First-principles data

r²SCAN gives a Re dopant on a Zn site in zincblende SZn (remark: the spin is unsure) a Re site-projected magnetic moment inside the PAW augmentation sphere, defect charge 0 of 0.62 Bohr magnetons.